Simulation summary

DFT-r2SCAN predicts that V_O with NH added, near the amorphous HfO₂/amorphous In₂O₃ interface (a-HfO₂ side of interface 1, d = 5.4 Å) (remark: one site in one model; a nearby site is lower; a lower state of another sort isn't counted; a lower structure may be missing; not checked against measurements) has a binding energy of NH relative to the free radical (Fermi energy at the a-In₂O₃ conduction-band minimum, positive if favourable) of 3.77 eV. DFT-HSE06 predicts that V_O with NH added, near the amorphous SiO₂/amorphous InGaZnO₄ interface (a-InGaZnO₄ side of interface 2, d = 1.2 Å) (remark: one site in one model; includes a wider rearrangement of the stack; a lower structure may be missing; the passivant doesn't stay bonded at the defect; not checked against measurements) has a NH binding energy (positive = bound) vs. the free radical, charge state +2 before and after of 2.50 eV and an Eb vs. free NH radical (EF = E_VBM of a-InGaZnO₄, positive if bound) of 2.50 eV.